Computed values

Calculations on a regular Si-Si bond with added H near the interface of SiO2 on Si(001) (in the amorphous SiO<sub>2</sub>, 0.2 Å away from interface 2) with HSE06 hybrid DFT (remark: one site in one model; the passivant doesn't stay bonded at the defect; the defect moves or rebonds away from this site; not checked against measurements) yield a binding energy (positive if bound) relative to interstitial H 7.1 Å into the Si (Fermi level at the VBM of Si) of 0.52 eV and a binding energy (positive if bound) relative to interstitial H 7.1 Å into the Si (Fermi level at mid-gap of Si) of 0.52 eV.